When Ga3Cu on amorphous Al2O3 is calculated with r²SCAN (remark: a learned potential made the glass), the work function Φ of the detached electrode is 4.244 eV and the W_sep (unrelaxed) is 0.662 J/m².
When a crystalline Nb/a-ZrO₂ gate stack, interfacial oxygen 4.5 nm⁻² is calculated with r²SCAN (remark: a learned potential made the glass), the work function Φ of the detached electrode is 4.832 eV and the W_sep (unrelaxed) is 3.218 J/m².
We ran r²SCAN on a Cd₃Rh/a-ZrO₂ gate stack (remark: a learned potential made the glass) and found that its work function Φ of the detached electrode is 3.797 eV and its W_sep (unrelaxed) is 0.805 J/m².
We ran r²SCAN on PbPt on amorphous HfSiO4 (remark: a learned potential made the glass) and found that its work function Φ of the detached electrode is 3.853 eV and its W_sep (unrelaxed) is 0.332 J/m².
We ran r²SCAN on a crystalline MoPt/a-ZrO₂ gate stack, interfacial oxygen 4.5 nm⁻² (remark: a learned potential made the glass) and found that its work function Φ of the detached electrode is 5.774 eV and its W_sep (unrelaxed) is 3.484 J/m².
When crystalline Ir3Au on amorphous HfO2 is calculated with r²SCAN (remark: a learned potential made the glass), the work function Φ of the detached electrode is 5.485 eV and the W_sep (unrelaxed) is 1.338 J/m².
When a crystalline W₃AlC₄/a-HfSiO₄ gate stack, interfacial oxygen 2 nm⁻² is calculated with r²SCAN (remark: a learned potential made the glass), the work function Φ of the detached electrode is 4.884 eV and the W_sep (unrelaxed) is 1.647 J/m².
We ran r²SCAN on a crystalline IrMo/a-Al₂O₃ gate stack, interfacial oxygen 4.5 nm⁻² (remark: a learned potential made the glass) and found that its work function Φ of the detached electrode is 5.431 eV and its W_sep (unrelaxed) is 1.807 J/m².
We ran r²SCAN on a largely disordered CuZr/a-ZrO₂ gate stack, interfacial oxygen 4.5 nm⁻² (remark: a learned potential made the glass) and found that its work function Φ of the detached electrode is 3.806 eV.
When crystalline Hf3ZrN4 on amorphous Al2O3 is calculated with r²SCAN (remark: a learned potential made the glass), the work function Φ of the detached electrode is 4.711 eV and the W_sep (unrelaxed) is 0.885 J/m².
When a Sb₃W/a-ZrO₂ gate stack is calculated with r²SCAN (remark: a learned potential made the glass), the work function Φ of the detached electrode is 4.454 eV and the W_sep (unrelaxed) is 0.301 J/m².
We ran r²SCAN on a largely disordered NiSr/a-HfSiO₄ gate stack, interfacial oxygen 7 nm⁻² (remark: a learned potential made the glass) and found that its work function Φ of the detached electrode is 2.557 eV.
When a crystalline Os/a-HfSiO₄ gate stack, interfacial oxygen 7 nm⁻² is calculated with r²SCAN (remark: a learned potential made the glass), the work function Φ of the detached electrode is 5.999 eV and the W_sep (unrelaxed) is 0.595 J/m².
We ran r²SCAN on a LuTi/a-Al₂O₃ gate stack (remark: a learned potential made the glass) and found that its work function Φ of the detached electrode is 3.007 eV and its W_sep (unrelaxed) is 3.943 J/m².
We ran r²SCAN on a crystalline Zr₃MoC₄/a-HfO₂ gate stack, interfacial oxygen 4.5 nm⁻² (remark: a learned potential made the glass) and found that its work function Φ of the detached electrode is 4.857 eV.
We ran r²SCAN on a Hf₃W/a-Al₂O₃ gate stack (remark: a learned potential made the glass) and found that its work function Φ of the detached electrode is 3.443 eV and its W_sep (unrelaxed) is 3.835 J/m².
When a crystalline Cr/a-HfO₂ gate stack, interfacial oxygen 4.5 nm⁻² is calculated with r²SCAN (remark: a learned potential made the glass), the work function Φ of the detached electrode is 5.199 eV and the W_sep (unrelaxed) is 2.791 J/m².
When a crystalline Cr₃Ni/a-ZrO₂ gate stack is calculated with r²SCAN (remark: a learned potential made the glass), the work function Φ of the detached electrode is 4.139 eV and the W_sep (unrelaxed) is 3.109 J/m².
We ran r²SCAN on a crystalline AlTc/a-ZrO₂ gate stack (remark: a learned potential made the glass) and found that its work function Φ of the detached electrode is 4.515 eV and its W_sep (unrelaxed) is 2.251 J/m².
We ran r²SCAN on W3Ir on amorphous HfSiO4 (remark: a learned potential made the glass) and found that its work function Φ of the detached electrode is 4.272 eV and its W_sep (unrelaxed) is 1.974 J/m².
We ran r²SCAN on a crystalline Pt₃Ti/a-HfO₂ gate stack, interfacial oxygen 7 nm⁻² (remark: a learned potential made the glass) and found that its work function Φ of the detached electrode is 5.334 eV and its W_sep (unrelaxed) is 3.226 J/m².
We ran r²SCAN on a crystalline MoWN₂/a-HfO₂ gate stack (remark: a learned potential made the glass) and found that its work function Φ of the detached electrode is 4.782 eV and its W_sep (unrelaxed) is 2.670 J/m².
When a Ru₃Cr/a-ZrO₂ gate stack is calculated with r²SCAN (remark: a learned potential made the glass), the work function Φ of the detached electrode is 4.405 eV and the W_sep (unrelaxed) is 2.405 J/m².
We ran r²SCAN on a Tc₃Sb/a-HfO₂ gate stack (remark: a learned potential made the glass) and found that its work function Φ of the detached electrode is 4.475 eV and its W_sep (unrelaxed) is 0.487 J/m².